[RPBE] O diffusion along the coherent interface of Ir(111) with Ru(0001), 1:1 lattice match, 0° rotation, strains of 0.5% and 0.5% in Ru (remark: the same calculation in r2SCAN missed its lab check; an idealized interface): ΔE for moving the solute from its most stable bulk Ir site to the segregation site (negative = downhill) = -0.71 eV
[r2SCAN meta-GGA] H at the Σ = 9 (114)[11̄0] symmetric tilt grain boundary in fcc Ir, 0.8 solute atoms/nm² (remark: this method missed its lab check; a lower structure may exist): min. E_seg, E(most stable segregation site) − E(most stable site in bulk Ir) = -0.80 eV
[r2SCAN meta-GGA] interfacial diffusion of Cu along the Ti-terminated Ir(111)–TiN(111) coincidence boundary, near-coincidence 16:13 cell, rotated through 13.9°, TiN layer under 0.8% and 0.8% in-plane strain (remark: this method missed its lab check; an idealized interface; metastable, as the host can rebuild around the defect): ΔE for moving the solute from its most stable bulk Ir site to the segregation site (negative = downhill) = -0.28 eV
[RPBE+D4] N diffusion along the coincidence interface of Ir(111) with two sheets of graphene, cell matching 13:16, misorientation 13.9°, strain on graphene -0.5%/-0.5% (remark: the same calculation in r2SCAN missed its lab check; an idealized interface): ΔE for moving the solute from its most stable bulk Ir site to the segregation site (negative = downhill) = -3.23 eV